We ran PW91 on Y2MgGeSb (Pmc2_1) (remark: doubtful: it includes the strain energy of another functional's geometry) and found that its energy of mixing from MgY2Ge2 and MgY2Sb2 in the P4/mbm structure is 60.01 meV/atom.